| compound | space group | case | theory | remark | result |
|---|---|---|---|---|---|
| 4H-silicon carbide | - | Mg_Si-Mg_Si pair, in its lowest form at each charge | DD-r²SCAN | the spin is unsure; not checked against measurements | lowest eigenvalue of the elastic dipole tensor in charge state -1, with the Fermi level at the VBM (positive for lattice expansion) 18.0 eV; P2 (principal elastic dipole components ordered P1 ≤ P2 ≤ P3, positive = expansive), q = -1, EF = E_VBM 21.9 eV; largest principal value of the elastic dipole tensor in charge state -1 with the Fermi level at the VBM (positive for lattice expansion) 27.0 eV |
| quartz (silica) | #154 | Zr_Si-Zr_Si pair, in its lowest form at each charge | DFT (r2SCAN) | the pair may not be bound; not checked against measurements | lowest eigenvalue of the elastic dipole tensor in charge state 0 (positive for lattice expansion) 5.5 eV; intermediate eigenvalue of the elastic dipole tensor in charge state 0 (positive for lattice expansion) 6.2 eV; maximum eigenvalue of the elastic dipole tensor Pij for q = 0 (positive = expansive) 16.6 eV |
| bixbyite yttrium oxide | - | Hf_Y-Si_Y pair, in its lowest form at each charge | hybrid DFT (HSE06) | not checked against measurements | lowest eigenvalue of the elastic dipole tensor in charge state 0 (positive for lattice expansion) -17.1 eV; intermediate eigenvalue of the elastic dipole tensor in charge state 0 (positive for lattice expansion) -11.1 eV; maximum eigenvalue of the elastic dipole tensor Pij for q = 0 (positive = expansive) 1.4 eV |
| monoclinic HfO2 | P21/c | Nb on Hf's site next to interstitial H, in its lowest form at each charge | DFT (r2SCAN) | the supercell may bias an open shell's anisotropy; not checked against measurements | lowest eigenvalue of the elastic dipole tensor in charge state -1, with the Fermi level at the VBM (positive for lattice expansion) -2.5 eV; P2 (principal elastic dipole components ordered P1 ≤ P2 ≤ P3, positive = expansive), q = -1, EF = E_VBM 2.9 eV; largest principal value of the elastic dipole tensor in charge state -1 with the Fermi level at the VBM (positive for lattice expansion) 7.0 eV |
| wurtzite GaN | P63mc | Be on Ga's site next to Mn on Ga's site, in its lowest form at each charge | hybrid DFT (HSE06) | not checked against measurements | lowest eigenvalue of the elastic dipole tensor in charge state -1, with the Fermi level at the VBM (positive for lattice expansion) -9.5 eV; P2 (principal elastic dipole components ordered P1 ≤ P2 ≤ P3, positive = expansive), q = -1, EF = E_VBM -6.6 eV; largest principal value of the elastic dipole tensor in charge state -1 with the Fermi level at the VBM (positive for lattice expansion) -4.8 eV |
| θ-alumina | #12 | Ga_Al-Hf_Al pair, in its lowest form at each charge | DD-r²SCAN | not checked against measurements | lowest eigenvalue of the elastic dipole tensor in charge state -1, with the Fermi level at the VBM (positive for lattice expansion) 11.3 eV; P2 (principal elastic dipole components ordered P1 ≤ P2 ≤ P3, positive = expansive), q = -1, EF = E_VBM 15.3 eV; largest principal value of the elastic dipole tensor in charge state -1 with the Fermi level at the VBM (positive for lattice expansion) 30.3 eV |
| rutile SnO2 | P42/mnm | F on O's site next to In on Sn's site, in its lowest form at each charge | HSEsol | not checked against measurements | lowest eigenvalue of the elastic dipole tensor in charge state 0 (positive for lattice expansion) 2.4 eV; intermediate eigenvalue of the elastic dipole tensor in charge state 0 (positive for lattice expansion) 7.2 eV; maximum eigenvalue of the elastic dipole tensor Pij for q = 0 (positive = expansive) 8.8 eV |
| monoclinic gallium oxide | - | Be_Ga-Ca_Ga pair, in its lowest form at each charge | hybrid DFT (HSE06) | the supercell may bias an open shell's anisotropy; not checked against measurements | lowest eigenvalue of the elastic dipole tensor in charge state -1, with the Fermi level at the VBM (positive for lattice expansion) 3.0 eV; P2 (principal elastic dipole components ordered P1 ≤ P2 ≤ P3, positive = expansive), q = -1, EF = E_VBM 5.0 eV; largest principal value of the elastic dipole tensor in charge state -1 with the Fermi level at the VBM (positive for lattice expansion) 7.8 eV |
| α-quartz germanium dioxide | #152 | Al_Ge-P_Ge pair, in its lowest form at each charge | DD-r²SCAN | the supercell may bias an open shell's anisotropy; not checked against measurements | lowest eigenvalue of the elastic dipole tensor in charge state +1, with the Fermi level at the VBM (positive for lattice expansion) -3.2 eV; P2 (principal elastic dipole components ordered P1 ≤ P2 ≤ P3, positive = expansive), q = +1, EF = E_VBM -2.5 eV; largest principal value of the elastic dipole tensor in charge state +1 with the Fermi level at the VBM (positive for lattice expansion) 0.9 eV |
| diamond cubic silicon | - | Se_Si-Zn_Si pair, in its lowest form at each charge | DFT (r2SCAN) | - | lowest eigenvalue of the elastic dipole tensor in charge state 0 (positive for lattice expansion) 2.9 eV; intermediate eigenvalue of the elastic dipole tensor in charge state 0 (positive for lattice expansion) 3.8 eV; maximum eigenvalue of the elastic dipole tensor Pij for q = 0 (positive = expansive) 3.8 eV |
| zinc blende gallium arsenide | - | N_As-V_Ga pair, in its lowest form at each charge | hybrid DFT (HSE06) | - | lowest eigenvalue of the elastic dipole tensor in charge state -2, with the Fermi level at the VBM (positive for lattice expansion) -20.0 eV; P2 (principal elastic dipole components ordered P1 ≤ P2 ≤ P3, positive = expansive), q = -2, EF = E_VBM -15.3 eV; largest principal value of the elastic dipole tensor in charge state -2 with the Fermi level at the VBM (positive for lattice expansion) -6.2 eV |
| wurtzite beryllium oxide | #186 | V_Be-V_Be pair, in its lowest form at each charge | DFT (r2SCAN) | not checked against measurements | lowest eigenvalue of the elastic dipole tensor in charge state -2, with the Fermi level at the VBM (positive for lattice expansion) 0.4 eV; P2 (principal elastic dipole components ordered P1 ≤ P2 ≤ P3, positive = expansive), q = -2, EF = E_VBM 11.9 eV; largest principal value of the elastic dipole tensor in charge state -2 with the Fermi level at the VBM (positive for lattice expansion) 12.3 eV |
| ordered Hf₀.₅Zr₀.₅O₂ | #7 | F_O-Sr_Hf pair, an ordered alloy, in its lowest form at each charge | hybrid DFT (HSE06) | unreliable, as a carrier is only weakly bound; not checked against measurements | lowest eigenvalue of the elastic dipole tensor in charge state -3, with the Fermi level at the VBM (positive for lattice expansion) 12.0 eV; P2 (principal elastic dipole components ordered P1 ≤ P2 ≤ P3, positive = expansive), q = -3, EF = E_VBM 18.4 eV; largest principal value of the elastic dipole tensor in charge state -3 with the Fermi level at the VBM (positive for lattice expansion) 36.9 eV |
| zinc blende ZnSe | - | Al_Zn-V_Zn pair, in its lowest form at each charge | hybrid DFT (HSE06) | not checked against measurements | lowest eigenvalue of the elastic dipole tensor in charge state 0 (positive for lattice expansion) -5.4 eV; intermediate eigenvalue of the elastic dipole tensor in charge state 0 (positive for lattice expansion) -2.3 eV; maximum eigenvalue of the elastic dipole tensor Pij for q = 0 (positive = expansive) -1.4 eV |